## a free-standing (101) film of 6 cation layers cut from tetragonal (P42/nmc) ZrO2, indexed on a 3.6 × 3.6 × 5.2 Å cell, bare, doped with 1 N for O and 1 F for O per 45 Å² cell, dopants in the second cation layer
LDA on r2SCAN+rVV10 geometries results
remark: not checked against measurements
N incorporation energy from HF and NH3 with H2O formed: 1.801 eV per N
E_vac offset change vs. undoped film (dopant-side face − far face): -0.53 eV

## a free-standing (001) film of 6 cation layers cut from monoclinic (P21/c) Hf0.5Zr0.5O2, Hf and Zr in alternate planes, 2×1 cell, bare, doped with 2 N for O and 1 O vacancy per 53 Å² cell, dopants in the outermost cation layer at the face with the lower vacuum level before doping
one-shot HSE06 on r2SCAN+rVV10 orbitals and geometries results
remark: not checked against measurements
energy to dissolve nitrogen, consuming NH3 and producing H2O: 2.314 eV per N